DFT results

Compound & Symmetry & Theory & Remark & Result \\
\hline
GaAgCsFrF$_6$ & #216 & DFT-PBEsol & - & shear modulus (Hill average) 11.51 GPa; Young's modulus (Hill average) 32.06 GPa; highest zone-centre vibration of the computed cell 489.2 cm⁻¹; energy of mixing from Fr2AgGaF6 and Cs2AgGaF6 in the Fm-3m structure 0.684 meV/atom; Poisson's ratio (Hill average) 0.393; longitudinal speed of sound in a polycrystal 3.215 km/s \\
LiCsGeF$_6$ & #149 & DFT-PBEsol & - & shear modulus (Hill average) 12.00 GPa; Young's modulus (Hill average) 31.27 GPa; elastic constant C11 43.01 GPa; elastic constant C12 18.06 GPa; elastic constant C13 16.51 GPa \\
AlGaO$_3$ & #161 & PET-OMAD-S (machine-learned potential) & - & shear modulus (Hill average) 120.9 GPa; Young's modulus (Hill average) 307.3 GPa; elastic constant C11 414.6 GPa; elastic constant C12 161.9 GPa; elastic constant C13 120.9 GPa; elastic constant C33 384.9 GPa \\
Cs3AuO & Pm-3m & DFT (LDA) & - & shear modulus (Hill average) 6.32 GPa; Young's modulus (Hill average) 17.17 GPa; elastic constant C11 29.72 GPa; elastic constant C12 15.39 GPa; elastic constant C44 5.82 GPa; Poisson's ratio (Hill average) 0.358 \\
AgHg2BS4 & I-4 & PET-OMat-S (machine-learned potential) & - & shear modulus (Hill average) 18.25 GPa; Young's modulus (Hill average) 49.80 GPa; elastic constant C11 79.83 GPa; elastic constant C12 51.65 GPa; elastic constant C13 51.37 GPa; elastic constant C33 80.96 GPa \\
MoTa$_7$ & #123 & EAM (force field) & - & shear modulus (Hill average) 71.41 GPa; Young's modulus (Hill average) 191.2 GPa; elastic constant C11 304.0 GPa; elastic constant C12 126.6 GPa; elastic constant C13 163.4 GPa; elastic constant C33 265.9 GPa \\
PdCo$_4$ & #71 & EAM (force field) & - & shear modulus (Hill average) 54.82 GPa; Young's modulus (Hill average) 148.9 GPa; Poisson's ratio (Hill average) 0.358; longitudinal speed of sound in a polycrystal 5.128 km/s; transverse speed of sound in a polycrystal 2.411 km/s; elastic Debye temperature 352.4 K \\
Zn$_2$HgSeTe$_2$ & #156 & DFT-PBEsol & - & shear modulus (Hill average) 19.29 GPa; Young's modulus (Hill average) 51.17 GPa; elastic constant C11 75.66 GPa; elastic constant C12 34.36 GPa; elastic constant C13 32.81 GPa; elastic constant C33 92.70 GPa \\
RuBaP & #129 & MACE-MPA-0 (machine-learned potential) & - & shear modulus (Hill average) 16.99 GPa; Young's modulus (Hill average) 43.85 GPa; elastic constant C11 117.3 GPa; elastic constant C12 40.93 GPa; elastic constant C13 9.41 GPa; elastic constant C33 32.57 GPa \\
Pb5SeTe4 & C2/m & GFN1-xTB (tight binding) & - & shear modulus (Hill average) 49.31 GPa; Young's modulus (Hill average) 126.2 GPa; Poisson's ratio (Hill average) 0.279; longitudinal speed of sound in a polycrystal 4.170 km/s; transverse speed of sound in a polycrystal 2.308 km/s; elastic Debye temperature 248.7 K \\
antiperovskite TlY$_3$C & - & DFT-PBEsol & - & shear modulus (Hill average) 67.58 GPa; Young's modulus (Hill average) 159.7 GPa; elastic constant C11 183.1 GPa; elastic constant C12 33.89 GPa; elastic constant C44 63.27 GPa; Poisson's ratio (Hill average) 0.182 \\
SrBiAgSe3 & Cmcm & DFT-PBEsol & - & shear modulus (Hill average) 16.99 GPa; Young's modulus (Hill average) 45.67 GPa; Poisson's ratio (Hill average) 0.344; longitudinal speed of sound in a polycrystal 3.198 km/s; transverse speed of sound in a polycrystal 1.559 km/s \\
TlKI$_2$ & #160 & PET-MAD-S 1.6 (machine-learned potential) & - & shear modulus (Hill average) 5.51 GPa; Young's modulus (Hill average) 14.48 GPa; elastic constant C11 16.65 GPa; elastic constant C12 8.94 GPa; elastic constant C13 10.77 GPa; elastic constant C33 24.84 GPa \\
AgPdLu$_2$ & #123 & PET-OMat-S (machine-learned potential) & - & shear modulus (Hill average) 32.78 GPa; Young's modulus (Hill average) 86.62 GPa; elastic constant C11 120.3 GPa; elastic constant C12 61.73 GPa; elastic constant C13 62.01 GPa; elastic constant C33 114.2 GPa \\
Cs$_2$Te$_5$ & #12 & PET-OMat-S (machine-learned potential) & - & shear modulus (Hill average) 4.96 GPa; Young's modulus (Hill average) 12.72 GPa; Poisson's ratio (Hill average) 0.282; longitudinal speed of sound in a polycrystal 1.852 km/s; transverse speed of sound in a polycrystal 1.021 km/s; elastic Debye temperature 95.20 K \\
ordered In$_{0.2}$Ga$_{0.8}$As$_{0.6}$Sb$_{0.4}$ & #160 & SevenNet-l3i5 (machine-learned potential) & - & shear modulus (Hill average) 22.14 GPa; Young's modulus (Hill average) 57.06 GPa; elastic constant C11 76.45 GPa; elastic constant C12 30.23 GPa; elastic constant C13 27.13 GPa; elastic constant C33 82.81 GPa \\
ordered K$_{0.5}$Li$_{0.5}$BeBi & #164 & PET-MAD-S 1.6 (machine-learned potential) & - & shear modulus (Hill average) 20.55 GPa; Young's modulus (Hill average) 50.74 GPa; elastic constant C11 81.88 GPa; elastic constant C12 18.29 GPa; elastic constant C13 11.24 GPa; elastic constant C33 50.51 GPa \\
HgZn3S2Te2 & R3m & DFT-PBEsol & - & shear modulus (Hill average) 20.69 GPa; Young's modulus (Hill average) 55.19 GPa; elastic constant C11 83.43 GPa; elastic constant C12 37.68 GPa; elastic constant C13 37.15 GPa; elastic constant C33 110.7 GPa \\
Cd$_2$YSbO$_6$ & #146 & MACE-MPA-0 (machine-learned potential) & - & shear modulus (Hill average) 58.99 GPa; Young's modulus (Hill average) 155.1 GPa; elastic constant C11 247.7 GPa; elastic constant C12 121.8 GPa; elastic constant C13 96.83 GPa; elastic constant C33 165.6 GPa \\
CuSc3As2Te2 & P-4m2 & SevenNet-l3i5 (machine-learned potential) & - & shear modulus (Hill average) 6.43 GPa; Young's modulus (Hill average) 18.38 GPa; elastic constant C11 56.88 GPa; elastic constant C12 33.28 GPa; elastic constant C13 40.27 GPa; elastic constant C33 49.01 GPa \\
Pb5STe4 & C2/m & SevenNet-l3i5 (machine-learned potential) & - & shear modulus (Hill average) 20.80 GPa; Young's modulus (Hill average) 52.96 GPa; Poisson's ratio (Hill average) 0.273; longitudinal speed of sound in a polycrystal 2.920 km/s; transverse speed of sound in a polycrystal 1.632 km/s; elastic Debye temperature 167.7 K \\
Sn$_3$ZrO$_8$ & #47 & DFT (r2SCAN) & - & shear modulus (Hill average) 97.64 GPa; Young's modulus (Hill average) 253.3 GPa; Poisson's ratio (Hill average) 0.297; longitudinal speed of sound in a polycrystal 7.244 km/s; transverse speed of sound in a polycrystal 3.893 km/s \\
In$_3$Pd$_2$Ni & #164 & SevenNet-0 (machine-learned potential) & - & shear modulus (Hill average) 9.26 GPa; Young's modulus (Hill average) 27.03 GPa; elastic constant C11 137.6 GPa; elastic constant C12 108.0 GPa; elastic constant C13 94.10 GPa; elastic constant C33 151.8 GPa \\
Zn$_2$Au$_2$Ba$_3$As$_4$ & #164 & BLYP & - & shear modulus (Hill average) 25.28 GPa; Young's modulus (Hill average) 64.23 GPa; elastic constant C11 85.63 GPa; elastic constant C12 35.18 GPa; elastic constant C13 25.52 GPa; elastic constant C33 77.83 GPa \\
SrAl2S4 & I422 & DFT-PBEsol & - & shear modulus (Hill average) 24.99 GPa; Young's modulus (Hill average) 62.04 GPa; elastic constant C11 61.65 GPa; elastic constant C12 22.24 GPa; elastic constant C13 20.11 GPa \\
Ga$_2$RhMg$_3$ & #71 & MACE-MPA-0 (machine-learned potential) & doubtful: it relaxed to a cell whose proportions differ from the given one's by over 8% & shear modulus (Hill average) 29.25 GPa; Young's modulus (Hill average) 76.60 GPa; Poisson's ratio (Hill average) 0.309; longitudinal speed of sound in a polycrystal 4.713 km/s; transverse speed of sound in a polycrystal 2.477 km/s; elastic Debye temperature 312.9 K \\
Cs2MgSnTe4 & I-42m & PET-OMat-S (machine-learned potential) & - & shear modulus (Hill average) 7.29 GPa; Young's modulus (Hill average) 18.56 GPa; elastic constant C11 23.10 GPa; elastic constant C12 8.44 GPa; elastic constant C13 5.50 GPa; elastic constant C33 39.44 GPa \\
Ca$_3$SeC$_3$ & #65 & PET-MAD-S 1.6+D3(BJ) (machine-learned potential) & - & shear modulus (Hill average) 28.97 GPa; Young's modulus (Hill average) 74.75 GPa; Poisson's ratio (Hill average) 0.290; longitudinal speed of sound in a polycrystal 6.023 km/s; transverse speed of sound in a polycrystal 3.275 km/s; elastic Debye temperature 396.4 K \\
Sn$_2$CuNi$_3$ & #191 & SevenNet-l3i5 (machine-learned potential) & - & shear modulus (Hill average) 35.39 GPa; Young's modulus (Hill average) 96.64 GPa; elastic constant C11 154.4 GPa; elastic constant C12 109.4 GPa; elastic constant C13 80.90 GPa; elastic constant C33 231.3 GPa \\
GaRu$_3$Ti$_2$ & #123 & MACE-MPA-0 (machine-learned potential) & - & shear modulus (Hill average) 112.2 GPa; Young's modulus (Hill average) 287.9 GPa; elastic constant C11 406.4 GPa; elastic constant C12 141.4 GPa; elastic constant C13 120.3 GPa; elastic constant C33 409.0 GPa \\
ordered SiSe$_{0.5}$S$_{1.5}$ & #164 & PET-OMat-S+D3(BJ) (machine-learned potential) & - & shear modulus (Hill average) 22.04 GPa; Young's modulus (Hill average) 56.33 GPa; elastic constant C11 183.4 GPa; elastic constant C12 45.30 GPa; elastic constant C13 17.11 GPa; elastic constant C33 23.88 GPa \\
CuBSSe & I212121 & PET-OMat-S (machine-learned potential) & - & shear modulus (Hill average) 54.73 GPa; Young's modulus (Hill average) 138.6 GPa; Poisson's ratio (Hill average) 0.266; longitudinal speed of sound in a polycrystal 5.903 km/s; transverse speed of sound in a polycrystal 3.332 km/s; elastic Debye temperature 441.5 K \\